Calculated properties

At the r2SCAN+rVV10 level, a free-standing (101) slab of tetragonal (P42/nmc) ZrO$_2$ with 5 cation layers (3 adsorbed NH$_3$ per face per 45 Å² surface unit cell, indices based on a 3.6 × 3.6 × 5.2 Å unit cell) (remark: not checked against measurements) shows an average Bader charge of surface NH$_3$ bonded to 1 cation of 0.02 e.
At the r2SCAN+rVV10 level, a free-standing (100) slab of polar orthorhombic (Pca21) Hf$_{0.5}$Zr$_{0.5}$O$_2$ with 6 cation layers (P ∥ c, alternating Hf/Zr planes, 2 NH$_3$(ads)/26 Å² on each face) (remark: not checked against measurements) shows a mean Bader charge on NH$_3$ bonded to 1 cation at the negative polar face of 0.01 e.